First-principles data

We ran SCAN0 on CrVP2O8F2 (P-1) and found that its theoretical widest gap near the Fermi level is 3.109 eV, its theoretical gap between filled and empty levels is 3.109 eV and its largest spin moment on one atom is 2.853 μB.
We ran optB86b-vdW on Bi substituting for Te in cinnabar CdTe (P3121) (1 in 12) (remark: doubtful: it includes the strain energy of another functional's geometry) and found that its substitution energy is 1.5 eV.
We ran r2SCAN meta-GGA on Y2RhSi2 (C2/m) and found that its lattice constant a is 10.57 Å, its lattice constant b is 4.209 Å and its lattice constant c is 10.07 Å.
We ran SG4 on a (001) slab of Hf2Ni3Cu4 (C2/m) (t_film = 12.0 Å) and found that its density of states within about 0.2 eV of the Fermi level is 0.522 states/eV per atom.
When SrMg2In9 (P4/mmm) is calculated with DFT-LDA (remark: doubtful), the density of states within about 0.4 eV of the Fermi level is 0.433 states/eV per atom.
When Pb at the Rh position (Pb_Rh) in YRhF6 (R-3) (1 of 4 replaced) is calculated with HSE06 hybrid DFT (remark: doubtful: it relaxed to a cell whose proportions differ from the given one's by over 8%), the theoretical widest gap near the Fermi level is 1.850 eV, the theoretical gap between filled and empty levels is 1.078 eV, the net spin moment of the cell is 1 μB and the largest spin moment on one atom is 0.280 μB.
When a sheet of NbOBr2 (P-1) (1 layer) is calculated with r2SCAN meta-GGA, the mean electron mass is 0.64 electron masses.
When a neutral Lu vacancy (V_Lu) in NaLuRuH6 (F-43m) (supercell size: 36 atoms) is calculated with BLYP, the net spin moment of the cell is 2.998 μB and the largest spin moment on one atom is 0.632 μB.
We ran HSE12 on the (11-20) surface of CeTi2O6 (P-31m) (7.6 Å film) and found that its ionization potential is 8.1 eV.
When fluorite PuO2 is calculated with HSE06 hybrid DFT (remark: doubtful: the cells may be in different spin or electronic states, so their differences needn't come from the stated change), the density of states within about 0.4 eV of the Fermi level is 0.596 states/eV per atom.
We ran HSE06 hybrid DFT on CaZn6Ge2 (P4/mmm) and found that its theoretical band gap is 0.0 eV.
When a neutral P vacancy (V_P) (site 3 of 6) in Al7P6As (R3m) (supercell size: 56 atoms) is calculated with AM05 (remark: doubtful: the moment doesn't fit the electron count, so bands are partly filled on this k-mesh), the net spin moment of the cell is 0.555 μB and the largest spin moment on one atom is 0.029 μB.
We ran DFT (PBEsol) on a (110) slab of Mg4Sc5Al (P4/mmm) (t_film = 7.4 Å) and found that its density of states within about 0.2 eV of the Fermi level is 1.290 states/eV per atom.
We ran r2SCAN meta-GGA on HfPt6Cu (P4/mmm) and found that its density of states within about 0.4 eV of the Fermi level is 0.749 states/eV per atom.
We ran r2SCAN meta-GGA on the (10-10) surface of Sc3Ru3Ge2Si (P-62m) (17.9 Å film) and found that its theoretical band gap is 0.0 eV.
We ran PET-OMat-S (machine-learned potential) on a neutral native H interstitial (H_i) in HPbSeBr (C2/m) (24-atom simulation cell, with respect to the elemental phases) (remark: doubtful: it includes the strain energy of another functional's geometry) and found that its defect formation energy is 1.0 eV.